Simulation summary

When Y12Co6Sn (space group Im-3, #204) is calculated with r2SCAN meta-GGA, the magnon bandwidth is 341 meV.

We ran r2SCAN meta-GGA on Rb2CrCl4 (space group I4/mmm, #139) and found that its magnon bandwidth is 143 meV, its spin wave stiffness is 97 meV Å² and its exchange stiffness is 0.78 pJ/m.

When BiFeCr2O8 (space group C2/m, #12) is calculated with r2SCAN meta-GGA, the magnon bandwidth is 165 meV and the exchange stiffness is 2.9 pJ/m.

When Sc12Co6Sb (space group Im-3) is calculated with r2SCAN meta-GGA, the magnon bandwidth is 272 meV.

We ran r2SCAN meta-GGA on Ti2CoPt (space group P4/mmm, #123) and found that its magnon bandwidth is 253 meV.

When Sc12MgCo6 (space group Im-3, #204) is calculated with r2SCAN meta-GGA, the magnon bandwidth is 296 meV.

When Zr2Co2Si (space group Cmmm, #65) is calculated with r2SCAN meta-GGA, the magnon bandwidth is 838 meV, the fastest magnon speed is 160 km/s and the slowest magnon speed is 78 km/s.

When Zr5Fe4Ag (space group P4/mmm) is calculated with r2SCAN meta-GGA (remark: With all its spins parallel, the crystal lies 3.3 meV per spin above this order in r2SCAN, which is far less than in the model. So its spins don't follow the model, and none of these values can be relied on), the magnon bandwidth is 386 meV, the fastest magnon speed is 36 km/s and the slowest magnon speed is 19 km/s.

When Ti2Co2Pt (space group P4/mbm, #127) is calculated with r2SCAN meta-GGA, the magnon bandwidth is 1150 meV and the fastest magnon speed is 100 km/s.